First-principles data

Q: What does r2SCAN ΔSCF give for an In atom (with a share of the trapped electrons; neighbours O at 2.16, 2.18, 2.43 and 2.59 Å; nearest metal Ga at 2.75 Å; 1.73 Å from the defect) at an O vacancy holding one H (charge -1; as H on metal; the missing O was bonded to 1 In, 1 Ga and 1 Zn; nearest metals Ga at 1.4 Å, In at 1.7 Å, Zn at 2.2 Å, Zn at 3.3 Å and In at 3.5 Å) in InGaZnO4 in the amorphous phase (remark: not checked against measurements; a learned potential made the glass; metals trap two of the electrons, and in HSE06 such forms are almost never as stable as charge +1; without the cell's charged background, about 0.2 eV higher per unit of positive charge)?
A: The ΔEB(In 3d) with respect to the pristine-film In average is -0.12 eV.